Computed values

rubidium chloride (RbCl) (space group R3m), sulfur-for-chlorine substitution (site 2 of 2), S doping level: 25% by GGA-PBEsol → net spin moment of the cell 1 μB
Ga₂Co₂Y (space group I4/mmm) by optB88-vdW → density of states within about 0.4 eV of the Fermi level 0.688 states/eV per atom